ordered Na0.75Li0.25GaS2 (P-4)
functional: PBEsol
remark: doubtful: the cell and its end members may not have kept one structure
ΔH_mix relative to NaGaS2 (I-42d) and LiGaS2 (I-42d): 14.39 meV atom⁻¹